N_O in amorphous In-Zn oxide (In:Zn = 1:5), charge 0, with N bonded to Zn at 2.01 Å, Zn at 2.03 Å, Zn at 2.05 Å, In at 2.27 Å / r²SCAN (remark: a learned potential made the glass) / q$_{Bader}$ of that N: -1.24 e